Simulation summary

Ni2Al3 [No. 164], vacancy-mediated Cd diffusion, starting from Cd on Ni's site and a vacancy of Ni, whose lowest pair has Cd moved to Al's site; PBEsol on r2SCAN geometries (remark: not checked against measurements; an upper bound; activation energies built on it missed their lab check); migration barrier (within the (001) plane) 2.48 eV; upper bound on the migration barrier (in all three dimensions) 2.75 eV; top of the highest hop in which the guest moves (above the lowest guest-vacancy pair) 2.05 eV
ordered Hf0.5Zr0.5O2 [No. 7], Ta–vacancy defect pair (Ta_{Hf}–V_{O}), polar orthorhombic phase, Hf and Zr in alternate (001) planes, charge 0, spin 1/2, on the O site with 2 Hf and 2 Zr at a mean 2.19 Å, about C1 symmetry, nucleus: Ta with 6 O at 2.03 to 2.18 Å, part of the defect and with the most spin; DD-PBE0 on HSE06 geometries (remark: transition-metal guests' couplings missed their lab check; much of the isotropic part may be the PAW potential's error; the PAW potential made test molecules' isotropic parts too large; the orbital term is left out, and may be large; the isotropic part lacks core polarization); isotropic ¹⁸¹Ta hyperfine coupling a -322 MHz
amorphous In-Ga-Zn oxide (In:Ga:Zn = 1:2:1), O atom (neighbours Ga at 1.86 Å (which has 4 O), Zn at 2.08 Å (4 O), In at 2.15 Å (6 O), In at 2.42 Å (6 O); 2.62 Å from the defect) at an O vacancy holding one H (charge +1; as H on metal; the missing O was bonded to 1 In and 2 Ga; nearest metals Ga at 1.8 Å, In at 2.3 Å, Zn at 2.8 Å, Zn at 2.8 Å and Zn at 3.1 Å); LAK on r2SCAN geometries (remark: such values missed their lab check; a learned potential made the glass; the sign means little, as η is near 1); quadrupole coupling C_Q of ¹⁷O -2.87 MHz; field-gradient asymmetry η 0.91
perovskite SrTiO3 with 1 Ca for Sr and 1 Hf for Ti in 8 formula units, one quasi-random cell, stress-free, space group P1, pseudocubic axes a ≤ b ≤ c; PBEsol (remark: not checked against measurements; the perovskite cell's tilts and polarity may come from its cation order); mean bond angle at the anions that join octahedra 165.2 degrees; largest deviation of a cell angle from 90° 0.1 degrees
protolytic elimination of HCl from BCl2OH + H2O to form BCl(OH)2 in the gas phase; PW6B95-D3(BJ)//ωB97X-D3(BJ); reaction enthalpy at 298 K -50.8 kJ/mol
Bi adatom on Au(100); RPBE (remark: the same calculation in r2SCAN+rVV10 missed its lab check on barriers); hopping diffusion barrier in the easiest direction 0.756 eV
In-Ga-Zn oxide (amorphous, 5:1:6 metal atomic ratio), Ga atom (bonded to 4 O; 1.68 Å from the defect) at an O vacancy (charge 0; the missing O was bonded to 2 In and 1 Ga; nearest metals In at 1.6 Å, Ga at 1.7 Å, In at 2.4 Å, Zn at 3.3 Å and In at 3.6 Å); r2SCAN (remark: such values missed their lab check; a learned potential made the glass; it may ionize in a larger cell); quadrupole coupling C_Q of ⁷¹Ga 10.8 MHz; field-gradient asymmetry η 0.76
Ru(dmpd)2 adsorbed on Ru(0001), dmpd: 2,4-dimethylpentadienyl; optB88-vdW//rev-vdW-DF2 (remark: the same calculation in rev-vdW-DF2 missed its lab check); adsorption energy (negative if bound) -1.42 eV
Ti substituting for Cu at the Σ5 (310)[001] symmetric tilt grain boundary in θ-CuAl2, 1.1 solute atoms per nm²; PBEsol (remark: not checked against measurements; may include another fault beside the boundary; a lower, rearranged form isn't counted); segregation energy from the same sort of site in bulk CuAl2 (negative if bound) (most stable site) -0.24 eV
AlAs [F-43m], recoiling Al atom, bonded to 4 As, 144-atom cell at 0 K, kicked along [1 1 0.17], 28° from pointing at a bonded neighbour, on a line that passes 0.5 Å from the Al atom 4.0 Å ahead, one trajectory after a recoil of 17.2 eV; r2SCAN (remark: not checked against measurements); energy stored in the relaxed damage 5.43 eV
first transition state in the aqueous cleavage of the Ti-N bond of Ti(OH)3-NHTi(OH)3 (a cluster model of the oxidised surface of a nitride of Ti) by HF2⁻ with NH4⁺, 3 further explicit waters, etchant at 1 mol/L, its parts already together, a path on which the metal first binds the new group; at this point: Ti-F forms; ωB97M-V/SMD//B3LYP-D4; Ti-N Wiberg bond order (bond to the leaving group) 0.50; intrinsic atomic orbital charge on the central Ti 1.39 e; intrinsic atomic orbital charge on the leaving N -0.93 e; Ti-F Wiberg bond order (forming bond) 0.09
HCOOH(ads) → CHOH(ads) + O(ads) on Me-amd-precovered (2.5 nm⁻²) Rh(111), 1.57 nm² cell, Me-amd: N,N'-dimethylacetamidinate; rev-vdW-DF2 (remark: this method missed its lab check on clean surfaces' barriers; the barrier may be too high, as the path starts above the reactants' lowest state; any barrier to entering the layer is left out); energy of the transition state relative to the gas-phase reactant 0.17 eV